r²SCAN+rVV10 run on Pm-3m K3OI(100) on Fm-3m ZrO2(110) finished: ideal work of separation = 1.67 J/m^2, shortest nearest-neighbor distance across the interface = 2.05 angstrom, interface dipole potential = -3.04 eV
r²SCAN+rVV10 run on δ-NbN(100)/LiBr(100) stack (remark: this method failed a lab check: work of separation) finished: ideal work of separation = 0.401 J/m^2
r²SCAN+rVV10 run on Pt(110)/AgAlO₂(101̄0) stack (remark: this method failed a lab check: work of separation) finished: ideal work of separation = 1.56 J/m^2
r²SCAN+rVV10 run on Cd(101̄0)/BaNiO₃(101̄0) stack (remark: this method failed a lab check: work of separation) finished: ideal work of separation = 0.796 J/m^2
r²SCAN+rVV10 run on AlO₂H(100)/ScAlO₃(001) stack finished: ideal work of separation = 2.33 J/m^2, shortest nearest-neighbor distance across the interface = 1.79 angstrom, interface dipole potential = -0.00815 eV
r²SCAN+rVV10 run on bcc W(110)/TiTc(110) stack finished: ideal work of separation = 6.97 J/m^2, shortest nearest-neighbor distance across the interface = 2.63 angstrom, ΔΦ (W relative to TiTc) = 0.394 eV
r²SCAN+rVV10 run on Pt(111)/MgTe(112̄0) stack (remark: this method failed a lab check: work of separation) finished: ideal work of separation = 1.66 J/m^2
r²SCAN+rVV10 run on SiTe₂(0001)/hexagonal BN(0001) stack, lattice match 2 (remark: this method failed a lab check: work of separation) finished: ideal work of separation = 0.312 J/m^2
r²SCAN+rVV10 run on Im-3m W(100) on Pmc21 AlGaN2(010) [wurtzite (10-10)] (remark: this method failed a lab check: work of separation) finished: ideal work of separation = 3.50 J/m^2
r²SCAN+rVV10 run on Cmcm YSi(001) on Pnma NiGe(011) finished: ideal work of separation = 2.30 J/m^2, shortest nearest-neighbor distance across the interface = 2.32 angstrom, ΔΦ (YSi relative to NiGe) = -1.41 eV
r²SCAN+rVV10 run on Fm-3m NaCl(100) on R-3m KErS2(10-14) finished: ideal work of separation = 0.253 J/m^2, shortest nearest-neighbor distance across the interface = 2.98 angstrom, interface dipole potential = -0.451 eV
r²SCAN+rVV10 run on P63mc GaN(10-10) on Pmc21 AlGaN2(010) [wurtzite (10-10)] finished: ideal work of separation = 4.33 J/m^2, shortest nearest-neighbor distance across the interface = 1.93 angstrom, interface dipole potential = 0.127 eV